Formula, Case, Theory, Remark, Result
CH3CH2C(O)CHCHCHC on Ru(0001), -, RPBE//rev-vdW-DF2, the same calculation in rev-vdW-DF2 missed its lab check, "formation energy referenced to gas-phase CH4, H2O and H2 8.06 eV"
Co(CO)(NO) on Co(0001), -, optB88-vdW//rev-vdW-DF2, the same calculation in rev-vdW-DF2 missed its lab check; a ligand is bound by another atom than usual, "formation energy relative to Co(s), CH4(g), H2O(g), NH3(g) and H2(g) 3.26 eV"
O vacancy in the near-interface region of amorphous Al2O3 on (001)-oriented bixbyite In2O3, "1.9 Å into the amorphous Al2O3 from interface 1, at a site bonded to 3 Al, Fermi level at the VBM of bixbyite In2O3, against O2 molecules", HSE06, one site in one model; not checked against measurements, ΔH_f (q = 0) 5.89 eV
Mo(CH3C(O)CHC(CH2)O)(acac) adsorbed on Mo(321), acac: acetylacetonate, r2SCAN+rVV10//rev-vdW-DF2, the same calculation in rev-vdW-DF2 missed its lab check, "formation energy (reference phases: Mo(s), CH4(g), H2O(g), H2(g)) 5.85 eV"
SiCl2N(C(CH3)(NCH3))(CH3) adsorbed at the δ-Ni2Si(100) facet terminated by nickel atoms (cell edges ordered b < a < c), -, rev-vdW-DF2, this method missed its lab check, "ΔE_form against gas-phase CH4, NH3, SiH4, HCl and H2 -0.12 eV"
Ir(CH3C(O)CHC(CH2)O)(acac) adsorbed on Si-terminated IrSi(011) (axes b < a < c), acac: acetylacetonate, optB88-vdW//rev-vdW-DF2, the same calculation in rev-vdW-DF2 missed its lab check, "formation energy (reference phases: Ir(s), CH4(g), H2O(g), H2(g)) 8.43 eV"
an O vacancy near the interface of amorphous HfO2 on amorphous InGaZnO4, "5.2 Å into the amorphous InGaZnO4 from interface 2, at a site bonded to 1 Ga + 2 In, Fermi level at the VBM of amorphous InGaZnO4, against O2 molecules", HISS, one site in one model; includes a wider rearrangement of the stack; not converged with the cell's size; a lower structure may be missing; not checked against measurements, ΔH_f (q = +2) -2.92 eV
self-trapped hole center in the peroxide configuration (q = +2) in amorphous In-Ga-Zn oxide (2:1:3 cation ratio), "mean of sites at the valence band edge, Fermi level at the conduction band edge, with respect to the perfect film", DD-PBE0, "a learned potential made the glass; not checked against measurements, and a related check on crystals missed", charged-state formation energy (q = +2) 3.56 eV
substitutional fluorine impurity (F_O) in amorphous In-Ga-Zn-O of composition In:Ga:Zn = 4:2:3, "at an O site with original In–O bond lengths of 2.07, 2.10 and 2.17 Å, E_F at the CBM, referenced to ½F2 and ½O2", DD-PBE0, "a learned potential made the glass; not checked against measurements; one site in one model; the ion has left its site, so it's more like an interstitial near a neutral vacancy", charged-state formation energy (q = -1) -0.14 eV
BF on Pt(111), -, optB88-vdW//rev-vdW-DF2, the same calculation in rev-vdW-DF2 missed its lab check, "formation energy referenced to gas-phase BH3, HF and H2 -3.46 eV"
cyclo[CCCHCHCH] adsorbed on Al/Rh-terminated RhAl(110), -, RPBE//rev-vdW-DF2, the same calculation in rev-vdW-DF2 missed its lab check, "E_f (vs. CH4(g), H2(g)) 7.54 eV"
W(110) with adsorbed cyclo-CCHCHCHCHCH, -, RPBE//rev-vdW-DF2, the same calculation in rev-vdW-DF2 missed its lab check, "E_f (vs. CH4(g), H2(g)) 6.62 eV"
CH3CCH3 on the γ-TiAl(110) surface terminated by Al, -, RPBE//rev-vdW-DF2, the same calculation in rev-vdW-DF2 missed its lab check, "E_f (vs. CH4(g), H2(g)) 3.44 eV"
interstitial O2 in amorphous InGaZnO_x (In:Ga:Zn = 2:1:2), "E_F = E_C, O2 gas reference, site bordering a void, molecular O2 with S = 1 for q = 0, O–Zn bond length 2.36 Å, other O without metal bonds", r2SCAN, "a learned potential made the glass; not checked against measurements, and a related check on crystals missed; without dispersion; one site in one model; in a larger cell the conduction band may take its electrons", charged-state formation energy (q = -1) 0.71 eV
interstitial Cl in amorphous In-Ga-Zn oxide (In:Ga:Zn = 1:1:2), "at a site where it rests at charge -1 as a chloride ion, with Cl bonded to Zn at 2.31 Å, Zn at 2.62 Å, Fermi level at the conduction band minimum, against ½Cl2", HSE06 (relaxed in HSE06), a learned potential made the glass; not checked against measurements; one site in one model, charged-state formation energy (q = -1) -0.97 eV
substitutional nitrogen impurity (N_O) in amorphous In-Ga-Zn-O of composition In:Ga:Zn = 5:1:3, "at an O site originally bonded to In at 2.07 Å, Zn at 2.15 Å, In at 2.23 Å, In at 2.34 Å, Fermi level at the conduction band minimum, against ½N2 and ½O2", HSE06, "a learned potential made the glass; not checked against measurements, and a related check on crystals missed; one site in one model; may include the glass's own relaxation", charged-state formation energy (q = +1) 5.17 eV; charged-state formation energy (q = -1) 4.34 eV
"N-doped amorphous In-Zn-O (one N_O, In:Zn = 1:2)", "at an O site originally bonded to Zn at 1.93 Å, Zn at 2.07 Å, Zn at 2.07 Å, Zn at 2.15 Å, Zn at 2.16 Å, Fermi level at the conduction band minimum, against ½N2 and ½O2", DD-PBE0, "a learned potential made the glass; not checked against measurements, and a related check on crystals missed; one site in one model", charged-state formation energy (q = +1) 5.32 eV; charged-state formation energy (q = -1) 3.34 eV
interstitial O atom in the vicinity of the a-Al2O3/a-InGaZn4O7 interface, "d = 5.4 Å from interface 2 into a-Al2O3, bonding: 1 O (q = +2), 4 Al (q = -2), E_F = VBM of a-InGaZn4O7, reference: molecular O2", HISS, one site in one model; its depth differs with its charge; not checked against measurements, ΔH_f (q = -1) 4.20 eV
SiI3* on Si-terminated PtSi(011) (setting with b < a < c), -, rev-vdW-DF2, "this method missed its lab check; a pose with a barely broken bond is lower; some starts fell apart, so it may be short-lived", "formation energy referenced to gas-phase HI, SiH4 and H2 -3.49 eV"
SiFCH3/t-WSi2(112) (Si-terminated), -, r2SCAN+rVV10//rev-vdW-DF2, the same calculation in rev-vdW-DF2 missed its lab check, "formation energy referenced to gas-phase CH4, SiH4, HF and H2 -1.79 eV"
Hf(MeCp)(NH2) adsorbed on Hf/N-terminated HfN(100), -, RPBE//rev-vdW-DF2, the same calculation in rev-vdW-DF2 missed its lab check; the program warned about an electronic state, "formation energy (reference phases: Hf(s), CH4(g), NH3(g), H2(g)) 5.48 eV"
CH3CH(CH3)NCCHN on the Al/Co-terminated (110) surface of CoAl, -, optB88-vdW//rev-vdW-DF2, the same calculation in rev-vdW-DF2 missed its lab check, "formation energy referenced to gas-phase CH4, NH3 and H2 4.29 eV"
O interstitial in amorphous In-Ga-Zn-O (In:Ga:Zn = 3:1:1), "at a site where it rests at charge 0 as a peroxide ion, with O bonded to Ga at 1.95 Å, Zn at 2.14 Å, In at 2.30 Å, and O bonded to Zn at 2.09 Å, In at 2.26 Å, In at 2.43 Å, Fermi level at the conduction band minimum, against ½O2", DD-PBE0, "a learned potential made the glass; not checked against measurements, and a related check on crystals missed; one site in one model; includes a lasting rearrangement of the glass", charged-state formation energy (q = -2) -1.27 eV
an interstitial O2 molecule in amorphous In-Ga-Zn oxide (In:Ga:Zn = 5:1:6), "mean over sites beside voids, Fermi level at the conduction band minimum, against O2 gas", DD-PBE0, "a learned potential made the glass; not checked against measurements, and a related check on crystals missed; without dispersion", charged-state formation energy (q = 0) 1.24 eV; charged-state formation energy (q = -1) 0.24 eV; charged-state formation energy (q = -2) -0.36 eV
SiHI/t-MoSi2(112) (Si-terminated), -, RPBE//rev-vdW-DF2, the same calculation in rev-vdW-DF2 missed its lab check, "formation energy referenced to gas-phase SiH4, HI and H2 -0.92 eV"
interstitial O in amorphous In-Zn oxide (In:Zn = 5:1), "at a site where it rests at charge 0 as a peroxide ion, with O bonded to Zn at 1.98 Å, Zn at 2.05 Å, In at 2.22 Å, and O bonded to Zn at 2.01 Å, In at 2.42 Å, In at 2.44 Å, Fermi level at the conduction band minimum, against ½O2", DD-PBE0, "a learned potential made the glass; not checked against measurements, and a related check on crystals missed; one site in one model", charged-state formation energy (q = 0) 0.63 eV
Si-terminated TiSi(210) slab with NH2 adsorbed (bulk axes b < c < a), -, RPBE//rev-vdW-DF2, the same calculation in rev-vdW-DF2 missed its lab check, "E_f (vs. NH3(g), H2(g)) -0.27 eV"
C atom adsorbed on the Si-terminated Mo5Si3(110) surface, -, r2SCAN+rVV10//rev-vdW-DF2, the same calculation in rev-vdW-DF2 missed its lab check, "E_f (vs. CH4(g), H2(g)) 2.29 eV"
an N vacancy near the interface of Al2O3 on GaN(0001), "1.5 Å into the GaN from interface 1, the Ga face, (0001), of GaN against Al2O3, at a site bonded to 4 Ga, Fermi level at the VBM of GaN, against N2 molecules", HISS, one site in one model; not checked against measurements, ΔH_f (q = 0) 4.52 eV; ΔH_f (q = -1) 7.76 eV
interstitial hydrogen near the interface between SiO2 and Si(111), "5.3 Å into the amorphous SiO2 from interface 2, bonded to 1 O at charge +1, bonded to 1 Si at charge -1, Fermi level at the VBM of Si, against H2 molecules", HSE06, one site in one model; not checked against measurements, ΔH_f (q = +1) 0.89 eV; ΔH_f (q = 0) 2.40 eV; ΔH_f (q = -1) 3.13 eV
"N-precovered (8.2 nm⁻²), Al-terminated θ-CuAl2(001) with adsorbed CH2N", 1.46 nm² surface supercell, optB88-vdW//rev-vdW-DF2, "the same calculation in rev-vdW-DF2 missed its lab check on clean surfaces; the surface itself rearranges; the layer rearranges into a higher form than its reference, and a lower one may exist; the search may have missed a lower arrangement of the layer; may include a further rebuilding of the surface", "formation energy referenced to gas-phase CH4, NH3 and H2 -0.16 eV; ΔΔE_ads vs. clean surface (positive = weaker binding) -0.51 eV"
cyclo[C(CHCH)CCHCHCH] adsorbed on Rh(211), -, r2SCAN+rVV10//rev-vdW-DF2, the same calculation in rev-vdW-DF2 missed its lab check; the slab's lower magnetic state isn't used, "E_f (vs. CH4(g), H2(g)) 6.69 eV"